DFT results

compound & symmetry & functional & result \\
\hline
tetragonal YPd$_{2}$In$_{7}$ & I4/mmm, No. 139 & r2SCAN meta-GGA & number of 5p electrons per indium atom in filled states 1.9; DOS-weighted average of E − E$_{F}$ over occupied In 5p states -3.23 eV \\
tetragonal Y$_{2}$MnCu$_{3}$Ga$_{4}$ & P$\bar{4}$m2, No. 115 & r2SCAN meta-GGA & number of 4s electrons per gallium atom in filled states 1.2; DOS-weighted average of E − E$_{F}$ over occupied Ga 4s states -6.65 eV; number of 4p electrons per gallium atom in filled states 2.6; DOS-weighted average of E − E$_{F}$ over occupied Ga 4p states -2.70 eV \\
orthorhombic CdZnSe$_{2}$ & Pmn2$_{1}$, No. 31 & r2SCAN+rVV10 & number of 4d electrons per cadmium atom in filled states 10; mean energy of the filled cadmium 4d states measured from the valence band edge -8.00 eV; number of 3d electrons per zinc atom in filled states 10; mean energy of the filled zinc 3d states measured from the valence band edge -6.47 eV; number of 4p electrons per selenium atom in filled states 5.2; mean energy of the filled selenium 4p states measured from the valence band edge -2.34 eV \\
LaCoAg & Pmma & r2SCAN meta-GGA & number of 4d electrons per silver atom in filled states 9.8; DOS-weighted average of E − E$_{F}$ over occupied Ag 4d states -5.20 eV \\
hexagonal Sr$_{2}$Au$_{2}$BiP & P$\bar{6}$m2, No. 187 & r2SCAN+rVV10 & number of 3p electrons per phosphorus atom in filled states 4.4; DOS-weighted average of E − E$_{F}$ over occupied P 3p states -3.26 eV \\
monoclinic Rb$_{3}$LaSm$_{2}$S$_{6}$ & C2/m, No. 12 & r2SCAN+rVV10 & number of 4p electrons per rubidium atom in filled states 6.0; mean energy of the filled rubidium 4p states measured from the valence band edge -9.90 eV; number of 5d electrons per lanthanum atom in filled states 1.7; number of 4f electrons per lanthanum atom in filled states 0.2; mean energy of the filled lanthanum 4f states measured from the valence band edge -0.69 eV; number of 5d electrons per samarium atom in filled states 1.8 \\
cubic Hf$_{6}$AuGa & Pm$\bar{3}$, No. 200 & r2SCAN meta-GGA & number of 5d electrons per hafnium atom in filled states 3.1; DOS-weighted average of E − E$_{F}$ over occupied Hf 5d states -1.52 eV; number of 5d electrons per gold atom in filled states 9.4; DOS-weighted average of E − E$_{F}$ over occupied Au 5d states -5.32 eV; number of 4s electrons per gallium atom in filled states 1.1; DOS-weighted average of E − E$_{F}$ over occupied Ga 4s states -6.88 eV \\
orthorhombic GdFeGeO$_{5}$ & Pbam, No. 55 & r2SCAN+U & number of 5d electrons per gadolinium atom in filled states 1.1; mean energy of the filled gadolinium 5d states measured from the valence band edge -3.59 eV; number of 4f electrons per gadolinium atom in filled states 7.1; mean energy of the filled gadolinium 4f states measured from the valence band edge -3.48 eV; number of 3d electrons per iron atom in filled states 5.6; mean energy of the filled iron 3d states measured from the valence band edge -5.88 eV \\
triclinic Pd$_{2}$Pt$_{4}$Sb & P1, No. 1 & r2SCAN meta-GGA & number of 4d electrons per palladium atom in filled states 9.3; DOS-weighted average of E − E$_{F}$ over occupied Pd 4d states -2.76 eV; number of 5d electrons per platinum atom in filled states 9.0; DOS-weighted average of E − E$_{F}$ over occupied Pt 5d states -3.20 eV; number of 5s electrons per antimony atom in filled states 1.6; DOS-weighted average of E − E$_{F}$ over occupied Sb 5s states -10.59 eV \\
monoclinic C$_{6}$H$_{9}$ClINO & P2$_{1}$/c, No. 14 & r2SCAN+rVV10 & number of 2p electrons per nitrogen atom in filled states 3.9; mean energy of the filled nitrogen 2p states measured from the valence band edge -8.02 eV; number of 5p electrons per iodine atom in filled states 4.9; mean energy of the filled iodine 5p states measured from the valence band edge -1.64 eV; number of 3p electrons per chlorine atom in filled states 5.6; mean energy of the filled chlorine 3p states measured from the valence band edge -1.61 eV \\
ScHfNi2Al4 & Amm2 & r2SCAN meta-GGA & number of 3d electrons per scandium atom in filled states 1.9; DOS-weighted average of E − E$_{F}$ over occupied Sc 3d states -2.06 eV; number of 5d electrons per hafnium atom in filled states 3.1; DOS-weighted average of E − E$_{F}$ over occupied Hf 5d states -2.40 eV; number of 3d electrons per nickel atom in filled states 8.9; DOS-weighted average of E − E$_{F}$ over occupied Ni 3d states -2.47 eV \\
tetragonal TiPt$_{7}$Ge$_{2}$ & I4/mmm, No. 139 & r2SCAN meta-GGA & number of 4p electrons per germanium atom in filled states 2.8; DOS-weighted average of E − E$_{F}$ over occupied Ge 4p states -5.11 eV \\
triclinic C$_{8}$H$_{6}$O$_{4}$S$_{2}$W & P$\bar{1}$, No. 2 & r2SCAN+rVV10 & number of 5d electrons per tungsten atom in filled states 4.9; mean energy of the filled tungsten 5d states measured from the valence band edge -3.41 eV; number of 1s electrons per hydrogen atom in filled states 0.6; mean energy of the filled hydrogen 1s states measured from the valence band edge -5.05 eV; number of 2p electrons per carbon atom in filled states 2.5; mean energy of the filled carbon 2p states measured from the valence band edge -5.58 eV \\
spinel magnesium indium selenide & - & r2SCAN+rVV10 & number of 5s electrons per indium atom in filled states 1.0; mean energy of the filled indium 5s states measured from the valence band edge -5.57 eV; number of 5p electrons per indium atom in filled states 1.6; number of 4p electrons per selenium atom in filled states 4.8; mean energy of the filled selenium 4p states measured from the valence band edge -1.89 eV \\
Y11Pt4Ga9 & Cmmm & r2SCAN meta-GGA & number of 4d electrons per yttrium atom in filled states 2.1; DOS-weighted average of E − E$_{F}$ over occupied Y 4d states -2.48 eV; number of 5d electrons per platinum atom in filled states 8.9; DOS-weighted average of E − E$_{F}$ over occupied Pt 5d states -3.85 eV; number of 4s electrons per gallium atom in filled states 1.2; DOS-weighted average of E − E$_{F}$ over occupied Ga 4s states -6.37 eV \\
triclinic C$_{15}$H$_{12}$CuIN$_{2}$O & P$\bar{1}$, No. 2 & r2SCAN+rVV10 & number of 2p electrons per nitrogen atom in filled states 3.1; mean energy of the filled nitrogen 2p states measured from the valence band edge -6.19 eV; number of 1s electrons per hydrogen atom in filled states 0.7; mean energy of the filled hydrogen 1s states measured from the valence band edge -6.77 eV; number of 3d electrons per copper atom in filled states 9.7; mean energy of the filled copper 3d states measured from the valence band edge -1.43 eV \\
SmRh3B & Pm-3m & r2SCAN meta-GGA & number of 5d electrons per samarium atom in filled states 2.1; DOS-weighted average of E − E$_{F}$ over occupied Sm 5d states -2.66 eV; number of 4d electrons per rhodium atom in filled states 8.3; DOS-weighted average of E − E$_{F}$ over occupied Rh 4d states -2.48 eV; number of 2p electrons per boron atom in filled states 2.4; DOS-weighted average of E − E$_{F}$ over occupied B 2p states -4.24 eV \\
triclinic Nb(AsF$_{6}$)F$_{4}$ & P$\bar{1}$, No. 2 & r2SCAN+rVV10 & number of 2p electrons per fluorine atom in filled states 5.5; mean energy of the filled fluorine 2p states measured from the valence band edge -1.77 eV \\
monoclinic Pd$_{6}$Au$_{2}$Sb & C2/m, No. 12 & r2SCAN meta-GGA & number of 5p electrons per antimony atom in filled states 3.1; DOS-weighted average of E − E$_{F}$ over occupied Sb 5p states -4.87 eV \\
monoclinic Rb$_{2}$SiS$_{4}$ & C2/m, No. 12 & r2SCAN+rVV10 & number of 4p electrons per rubidium atom in filled states 6.0; mean energy of the filled rubidium 4p states measured from the valence band edge -9.97 eV; number of 3p electrons per silicon atom in filled states 2.2; number of 3p electrons per sulfur atom in filled states 4.7; mean energy of the filled sulfur 3p states measured from the valence band edge -2.09 eV \\
orthorhombic PrPtSn & Pnma, No. 62 & r2SCAN meta-GGA & number of 5d electrons per praseodymium atom in filled states 2.2; DOS-weighted average of E − E$_{F}$ over occupied Pr 5d states -2.43 eV; number of 5d electrons per platinum atom in filled states 9.0; DOS-weighted average of E − E$_{F}$ over occupied Pt 5d states -3.33 eV; number of 5s electrons per tin atom in filled states 1.4; DOS-weighted average of E − E$_{F}$ over occupied Sn 5s states -7.74 eV \\
monoclinic C$_{17}$H$_{11}$MnN$_{5}$S$_{2}$ & C2/c, No. 15 & r2SCAN+rVV10 & number of 1s electrons per hydrogen atom in filled states 0.6; mean energy of the filled hydrogen 1s states measured from the valence band edge -6.84 eV; number of 3p electrons per sulfur atom in filled states 4.3; mean energy of the filled sulfur 3p states measured from the valence band edge -2.65 eV \\
monoclinic (ClO$_{2}$)SbF$_{6}$ & P2/c, No. 13 & r2SCAN+rVV10 & number of 2p electrons per oxygen atom in filled states 4.3; mean energy of the filled oxygen 2p states measured from the valence band edge -3.03 eV; number of 2p electrons per fluorine atom in filled states 5.6; mean energy of the filled fluorine 2p states measured from the valence band edge -1.27 eV \\
β-uranous-uranic oxide & - & r2SCAN+U & number of 6d electrons per uranium atom in filled states 1.5; mean energy of the filled uranium 6d states measured from the valence band edge -4.03 eV; number of 5f electrons per uranium atom in filled states 2.5; mean energy of the filled uranium 5f states measured from the valence band edge -2.05 eV; number of 2p electrons per oxygen atom in filled states 4.5; mean energy of the filled oxygen 2p states measured from the valence band edge -3.02 eV \\
tetragonal Ba$_{3}$In$_{2}$O$_{5}$F$_{2}$ & I4/mmm, No. 139 & r2SCAN meta-GGA & number of 2p electrons per oxygen atom in filled states 5.2; mean energy of the filled oxygen 2p states measured from the valence band edge -1.74 eV; number of 2p electrons per fluorine atom in filled states 5.8; mean energy of the filled fluorine 2p states measured from the valence band edge -4.21 eV \\
Ho(IO3)3 & P21/c & r2SCAN meta-GGA & number of 5d electrons per holmium atom in filled states 1.1; mean energy of the filled holmium 5d states measured from the valence band edge -3.17 eV; number of 5p electrons per iodine atom in filled states 2.2; mean energy of the filled iodine 5p states measured from the valence band edge -4.91 eV; number of 2p electrons per oxygen atom in filled states 4.9; mean energy of the filled oxygen 2p states measured from the valence band edge -2.14 eV \\
orthorhombic Y$_{3}$InC$_{3}$ & Pmma, No. 51 & r2SCAN meta-GGA & number of 2p electrons per carbon atom in filled states 3.2; DOS-weighted average of E − E$_{F}$ over occupied C 2p states -3.83 eV \\
monoclinic Lu$_{4}$Po$_{3}$S$_{4}$ & C2/m, No. 12 & r2SCAN+rVV10 & number of 5d electrons per lutetium atom in filled states 1.9; number of 4f electrons per lutetium atom in filled states 14; mean energy of the filled lutetium 4f states measured from the valence band edge -4.87 eV; number of 6p electrons per polonium atom in filled states 4.3; mean energy of the filled polonium 6p states measured from the valence band edge -2.09 eV; number of 3p electrons per sulfur atom in filled states 4.7 \\
La2VN2 & C2/m & r2SCAN meta-GGA & number of 2p electrons per nitrogen atom in filled states 3.9; DOS-weighted average of E − E$_{F}$ over occupied N 2p states -4.02 eV \\
rhombohedral CsK$_{2}$LaBr$_{6}$ & R3, No. 146 & r2SCAN+rVV10 & number of 5p electrons per cesium atom in filled states 6.0; mean energy of the filled cesium 5p states measured from the valence band edge -6.25 eV; number of 3p electrons per potassium atom in filled states 6.0; mean energy of the filled potassium 3p states measured from the valence band edge -11.46 eV; number of 5d electrons per lanthanum atom in filled states 1.6; number of 4f electrons per lanthanum atom in filled states 0.2 \\
SrPdGa4 & Pmma & r2SCAN meta-GGA & number of 4d electrons per palladium atom in filled states 9.2; DOS-weighted average of E − E$_{F}$ over occupied Pd 4d states -4.31 eV; number of 4s electrons per gallium atom in filled states 1.2; DOS-weighted average of E − E$_{F}$ over occupied Ga 4s states -6.19 eV; number of 4p electrons per gallium atom in filled states 2.1; DOS-weighted average of E − E$_{F}$ over occupied Ga 4p states -3.41 eV \\
La6C2NSe3 & C2/m & r2SCAN meta-GGA & number of 5d electrons per lanthanum atom in filled states 1.7; DOS-weighted average of E − E$_{F}$ over occupied La 5d states -2.44 eV; number of 4f electrons per lanthanum atom in filled states 0.2; DOS-weighted average of E − E$_{F}$ over occupied La 4f states -2.05 eV; number of 2p electrons per carbon atom in filled states 3.2; DOS-weighted average of E − E$_{F}$ over occupied C 2p states -1.27 eV \\